(Ca, Ti) co-doped layered hexagonal AlN with 12.5% Ca and 12.5% Ti on the cation sites, layers held flat, stress-free, Al36Ca6Ti6N48 SQS supercell, one configuration; r²SCAN+rVV10; volume per cation 21.33 Å3; unit-cell c/a ratio 1.259